Computed values

adsorbed H atom on O-precovered Ru(0001), O precoverage 12.6 × 10¹⁴ cm⁻² (cell cross-section 1.59 nm^2) was studied in optB88-vdW//rev-vdW-DF2 (remark: the same calculation in rev-vdW-DF2 missed its lab check on clean surfaces; the clean surface's cell may differ in width), where its adsorption energy difference from the bare surface (positive if weaker) equals 0.51 eV. Within r2SCAN+rVV10//rev-vdW-DF2, CH3OH adsorbed on Mo(110) in the presence of 1.7 preadsorbed ethylbenzene molecules per nm² (1.75 nm² cell, PhEt: ethylbenzene) (remark: the same calculation in rev-vdW-DF2 missed its lab check on clean surfaces; the search may have missed a lower arrangement of the layer; the clean surface's cell may differ in width) is found to have an adsorption energy difference from the bare surface (positive if weaker) of 0.26 eV.